CaFeRhC2 (space group I-4m2) by DFT (r2SCAN) => electronic DOS at the Fermi energy 0.28 per eV per atom
CaLaNi2Ge4 (space group Amm2, orthorhombic) by DFT (r2SCAN) => electronic DOS at the Fermi energy 0.40 per eV per atom
HoNiSb2 (space group P4/nmm) by DFT (r2SCAN) => electronic DOS at the Fermi energy 0.53 per eV per atom
cubic γ-brass Cr5Al8 by DFT (r2SCAN) => electronic DOS at the Fermi energy 0.34 per eV per atom
LaIrSi2 (space group Cmcm, orthorhombic) by DFT (r2SCAN) => electronic DOS at the Fermi energy 0.46 per eV per atom
CaPd2Si3 (space group C2/m, monoclinic) by DFT (r2SCAN) => electronic DOS at the Fermi energy 0.30 per eV per atom
TaV2Sb (space group P42/mmc, tetragonal) by DFT (r2SCAN) => electronic DOS at the Fermi energy 0.35 per eV per atom
LaZn2P2 (space group P-3m1, trigonal) by DFT (r2SCAN) => electronic DOS at the Fermi energy 0.37 per eV per atom
Mg8Ir2Ga (space group C2/m) by DFT (r2SCAN) => electronic DOS at the Fermi energy 0.29 per eV per atom
V5RhIr4 (space group P4/mmm, tetragonal) by DFT (r2SCAN) => electronic DOS at the Fermi energy 0.88 per eV per atom
PdPt4S8 (space group R-3m, rhombohedral) by DFT (r2SCAN) => electronic DOS at the Fermi energy 0.13 per eV per atom
Sc4Cr2Al3C3 (space group C2/c, monoclinic) by DFT (r2SCAN) => electronic DOS at the Fermi energy 0.35 per eV per atom
Y3Se4 (space group I4/mmm, tetragonal) by r2SCAN+rVV10 => electronic DOS at the Fermi energy 0.25 per eV per atom
Ag15InSn4 (space group P4/mmm, tetragonal) by DFT (r2SCAN) => electronic DOS at the Fermi energy 0.31 per eV per atom
WPd6Cu (space group P4/mmm) by DFT (r2SCAN) => electronic DOS at the Fermi energy 0.42 per eV per atom
LaCeAg2Sb4 (space group P4mm) by r2SCAN+rVV10 => electronic DOS at the Fermi energy 0.37 per eV per atom
Rh5Ir6Cu (space group Immm) by DFT (r2SCAN) => electronic DOS at the Fermi energy 1.19 per eV per atom
PaOTe (space group P4/nmm, tetragonal) by r2SCAN+rVV10 => electronic DOS at the Fermi energy 0.47 per eV per atom
Y8BTe4Se3 (space group R-3m, rhombohedral) by r2SCAN+rVV10 => electronic DOS at the Fermi energy 0.34 per eV per atom
MnNb3Se8 (space group P-6m2, hexagonal) by r2SCAN+rVV10 => electronic DOS at the Fermi energy 0.35 per eV per atom
Nb14VSn (space group P4/mmm, tetragonal) by DFT (r2SCAN) => electronic DOS at the Fermi energy 1.12 per eV per atom
V4CrNi (space group P4/mmm, tetragonal) by DFT (r2SCAN) => electronic DOS at the Fermi energy 0.91 per eV per atom
Y4PdAg2Ga (space group R-3m, rhombohedral) by DFT (r2SCAN) => electronic DOS at the Fermi energy 0.63 per eV per atom
Sc4HfN4 (space group R-3m, rhombohedral) by DFT (r2SCAN) => electronic DOS at the Fermi energy 0.36 per eV per atom